Calculated properties

TiAlNb2C4 (P-1), neutral aluminum antisite on the niobium site, vs. pure elements, 32 atoms/cell by DFT (LDA) (remark: doubtful: it includes the strain energy of another functional's geometry) → formation energy 2.67 eV
CaNi4Ga8 (C2/m) by DFT-PBEsol → density of states within about 0.4 eV of the Fermi level 0.366 states/eV per atom